Computed values

According to DFT-PBEsol, Cd2S3Se2Zn3 in Imm2, No. 44 ((010)-plane biaxial strain: +3%, cell clamped out of plane) has an average in-plane stress (tensile positive) of 4.018 GPa.

According to rVV10, MoS3TaTe in P3m1, No. 156 (under biaxial strain of -2% in the (0001) plane) has an average in-plane stress (tensile positive) of -1.108 GPa.

According to mBEEF, GeSSnTe in Pm, No. 6 (under biaxial strain of -1% in the (100) plane) has an average in-plane stress (tensile positive) of -0.510 GPa.

According to DFT-r2SCAN, Ba2IrNiO6 in Fm-3m (+1% biaxial strain in the (001) plane) (remark: doubtful: two programs disagree under PBEsol) has an average in-plane stress (tensile positive) of 2.139 GPa.

At the DFT-r2SCAN level, F2Lu2OSe in R-3m, No. 166 ((11-20)-plane biaxial strain: +2%, cell clamped out of plane) shows an average in-plane stress (tensile positive) of 4.993 GPa.

At the SOGGA level, BGa2InPSb3 in Cm, No. 8 (under biaxial strain of +2% in the (010) plane) shows an average in-plane stress (tensile positive) of 2.333 GPa.

At the DFT-PBEsol level, AlN7Sc6 in Immm, No. 71 ((001)-plane biaxial strain: +1.6%, cell clamped out of plane) shows an average in-plane stress (tensile positive) of 8.108 GPa.

According to DFT-PBEsol, In4N2PSb in P3m1, No. 156 ((0001)-plane biaxial strain: -3%, cell clamped out of plane) has an average in-plane stress (tensile positive) of -5.273 GPa.